Computed values

With r2SCAN meta-GGA, we obtain for the (100) surface of Ag4Al5 (No. 2) (8.1 Å slab) a work function φ of 4.14 eV.

Calculations on the (010) surface of MgPt2Si2 (C2/m) (13.7 Å film) with HSE06 hybrid DFT yield a work function φ of 4.30 eV.

Calculations on the (001) surface of Ta5NbW6 (No. 71) (20.4 Å slab) with DFT-LDA yield a work function φ of 4.59 eV.

Calculations on the (001) surface of Sc2Mo2C3 (No. 12) (15.5 Å slab) with DFT (PBEsol) yield a work function φ of 4.00 eV.

With HSE06 hybrid DFT, we obtain for the (100) surface of MoSi2-type Au2Al (I4/mmm) (8.3 Å film) a work function φ of 4.52 eV.

Calculations on the (10-10) surface of WNi2 (P6/mmm) (10.5 Å film) with WC yield a work function φ of 4.92 eV.

With DFT (PBEsol), we obtain for the (001) surface of BaAsF (No. 63) (4.3 Å slab) a work function φ of 3.58 eV.

Calculations on the (100) surface of Zr2Rh2Ag (No. 127) (7.5 Å slab) with r2SCAN+SOC yield a work function φ of 3.65 eV.

With HSE06 hybrid DFT, we obtain for the (010) surface of MgAg5Ga6 (No. 12) (13.2 Å slab) a work function φ of 4.31 eV.

With vdW-DF, we obtain for the (001) surface of Pd8Al (I4/mmm) (5.8 Å film) (remark: doubtful) a work function φ of 4.90 eV.

Calculations on the (100) surface of YPdBi2 (P4/nmm) (6.9 Å film) with vdW-DF3-opt2 yield a work function φ of 4.26 eV.

Calculations on the (010) surface of La2ScTiO6 (No. 14) (8.5 Å slab) with DFT (PBEsol) yield a work function φ of 2.60 eV.